At the MACE-MPA-0 (machine-learned potential) level, ZrMoN (P4/nmm, no. 129) shows a volume of 13.6 Å³ per atom.

According to r2SCAN, Al4AsSb3 (Pmm2, no. 25) has a volume of 27.7 Å³ per atom.